We ran AM05 on Ni3SSe2 (space group P3m1) (remark: doubtful: it includes the strain energy of another functional's geometry) and found that its formation enthalpy is -0.2 eV atom⁻¹.
When In3GaAs4 (space group Pm) is calculated with PBE, the formation enthalpy is -0.2 eV atom⁻¹.
When Ge5 Si4 Sn1 (space group Cm) is calculated with PET-OMat-S (machine-learned potential), the formation enthalpy is 0.0 eV atom⁻¹.
When Ni1 Pt2 Ru1 (space group P4/mmm) is calculated with LDA (remark: doubtful: it includes the strain energy of another functional's geometry), the formation enthalpy is 0.1 eV atom⁻¹.
We ran SevenNet-l3i5+D3(BJ) (machine-learned potential) on HgZnSe2 (space group P63mc) and found that its formation enthalpy is -0.4 eV atom⁻¹.
We ran r2SCAN on Cs1 Li1 O6 Ta2 (space group Fm-3m) and found that its formation enthalpy is -2.7 eV atom⁻¹.
We ran SevenNet-l3i5 (machine-learned potential) on Pb5 S3 Te2 (space group R-3m) and found that its formation enthalpy is -0.5 eV atom⁻¹.
When Al2 Cd1 Mg1 Sc4 (space group R-3m) is calculated with revPBE (remark: doubtful: it includes the strain energy of another functional's geometry), the formation enthalpy is -0.3 eV atom⁻¹.
When Al2 As3 Bi2 In3 (space group R3m) is calculated with PBE, the formation enthalpy is -0.1 eV atom⁻¹.
When F6 In2 Si1 (space group Fm-3m) is calculated with PBEsol, the formation enthalpy is -2.5 eV atom⁻¹.
When Bi1 La2 O6 Ti1 (space group P4/mmm) is calculated with WC (remark: doubtful: it includes the strain energy of another functional's geometry), the formation enthalpy is -2.4 eV atom⁻¹.
We ran r2SCAN+D3(BJ) on W2S3Se (space group Pmm2) and found that its formation enthalpy is -0.9 eV atom⁻¹.